At the DFT (r2SCAN) level, BaMg₂Zn₂Ge₂ (112̄0) (R3̄m, no. 166) (4.5 Å thick film) shows a computed electronic band gap of 0.4 eV.

According to hybrid DFT (HSE06), the (100) surface of CaTiF6 (C2/m) (4.1 Å film) has a computed electronic band gap of 6.9 eV.

At the HSE03 level, the (311) surface of PtAg3 (Pm-3m) (6.0 Å film) shows a computed electronic band gap of 0.0 eV.

According to hybrid DFT (HSE06), Rh₂Pt (I4/mmm, no. 139) has a computed electronic band gap of 0.0 eV.

At the hybrid DFT (HSE06) level, Ti₆CSb₂ (111) (Fm3̄m, no. 225) (14.3 Å thick film) shows a computed electronic band gap of 0.0 eV.

At the WC level, Hg₃S₂Se (112̄0) (P3m1, no. 156) (4.2 Å thick film) shows a computed electronic band gap of 1.6 eV.

According to hybrid DFT (HSE06), Zr2TaFe (P4mm) has a computed electronic band gap of 0.0 eV.

According to HISS, the (110) surface of MgCN2 (I-42d) (9.5 Å film) (remark: doubtful: the cells may differ in a second way, such as a distortion that only some of them made, so their differences needn't come from the stated change) has a computed electronic band gap of 5.8 eV.

At the N12 level, Mg₂HfTiO₆ (R3, no. 146) shows a computed electronic band gap of 3.4 eV.

At the HSE12 level, CaAgSb (Pnma, no. 62) shows a computed electronic band gap of 0.5 eV.

According to HISS, the (001) surface of BaMgS2 (Pnma) (6.9 Å film) has a computed electronic band gap of 3.6 eV.

At the hybrid DFT (HSE06) level, the (110) surface of Ag8P (I4/mmm) (12.1 Å film) shows a computed electronic band gap of 0.0 eV.